Calculated properties

monolayer puckered SnS (free-standing) containing Zn_Sn was studied in r²SCAN+rVV10 (remark: depends on the cell's size; the carrier is lower when delocalised; one charge is never the lowest in HSE06 (negative U); such values missed their lab check), where its transition level above valence band (+1/0) equals -0.29 eV, its transition level below conduction band (+1/0) equals 2.16 eV and its transition level relative to the vacuum level (+1/0) equals -5.24 eV.

gaseous TiCl4 (name: titanium tetrachloride) was studied in ωB97M-V//ωB97X-D3(BJ), where its change in the cation's energy on relaxing from the neutral's geometry equals -0.53 eV and its change in the anion's energy on relaxing from the neutral's geometry equals -0.57 eV.

The reaction In (adatom) + Si (top layer) → In (top layer) + Si (adatom) (an adatom's exchange into the top layer) on clean Si(001)-2×1, strained by −1.5% in its plane (2.29 nm² cell) was studied in transition-state theory on HSE06-D3(BJ)//r²SCAN+rVV10 (remark: not checked against measurements), where its log10 of the rate constant of crossing the barrier in s⁻¹ (400 °C) equals -2.3, its log10 of the rate constant of crossing the barrier in s⁻¹ (600 °C) equals 1.1, its log10 of the rate constant of crossing the barrier in s⁻¹ (800 °C) equals 3.2 and its log10 of the rate constant of crossing the barrier in s⁻¹ (1000 °C) equals 4.7.

Within RPBE, Co_5/(2×2)-O/Ru(0001) (θ_O = 0.25 ML, O at hcp sites) (lowest-energy structure found, unreacted with the surface) (remark: the same calculation in r2SCAN+rVV10 missed its lab check; rests on an intact structure that is metastable against reacting with the surface) is found to have a binding energy per atom against isolated adatoms (positive if bound) of 0.64 eV, an energy per atom relative to the bulk metal of 0.92 eV, a binding energy per atom against free atoms (positive if bound) of 3.43 eV and an energy to split into adsorbed clusters of 3 and 2 atoms of 0.95 eV.

Copper at a substitutional site (Cu_Co) in α-Co was studied in RPBE (remark: this method missed its lab check), where its relaxation volume equals 1.1 Å³, its slope of the formation energy with tensile biaxial strain in the (001) plane equals -17 meV/% and its slope of the formation energy with tensile strain under uniaxial stress along [100] equals -5 meV/%.

Within transition-state theory on r²SCAN+rVV10, the reaction Mo(NtBu)2(NMe2)2 → Mo(NtBu)2(NMe2)* + NMe2* (Mo(NtBu)2(NMe2)2 = bis(tert-butylimido)bis(dimethylamido)molybdenum) at a full inhibitor layer of acetylacetone (enol) (bound by Hacac → C5H7O2* + ½ H2; 3.3 per nm²) on clean Mo(110) surface (at a gas pressure of 10 Pa, in a 1.54 nm² simulation cell) (remark: not checked against measurements; from a constrained structure, not a true saddle; the final products' energy is unknown; with estimated vibrations) is found to have a log10 of the net rate per site in s⁻¹, ignoring competing reactions (150 °C) of -61.4, a log10 of the net rate per site in s⁻¹, ignoring competing reactions (250 °C) of -51.1 and a log10 of the net rate per site in s⁻¹, ignoring competing reactions (350 °C) of -44.1.

the Σ9 (111)/(-1-15)[1-10] asymmetric tilt grain boundary in diamond-cubic Si was studied in PBEsol (remark: not checked against measurements), where its grain boundary energy equals 0.607 J/m².

a VN(001)/P4mm-PbTiO3(001)/VN(001) capacitor under short-circuit boundary conditions (17 cation planes thick, ending in TiO2, rock-salt VN strained to fit the film, abrupt single-domain model, planes counted from the interface that the polarization points away from) was studied in r²SCAN+rVV10 (remark: not checked against measurements; the electrode is strained by up to 5.3%), where its density of states at the Fermi level in cation plane 1 equals 0.027 per eV per cation, its density of states at the Fermi level in cation plane 2 equals 0.00083 per eV per cation, its density of states at the Fermi level in cation plane 3 equals 0.00076 per eV per cation, its density of states at the Fermi level in cation plane 4 equals 7.5e-05 per eV per cation, its density of states at the Fermi level in cation plane 5 equals 0.0035 per eV per cation and its density of states at the Fermi level in cation plane 6 equals 0.00026 per eV per cation.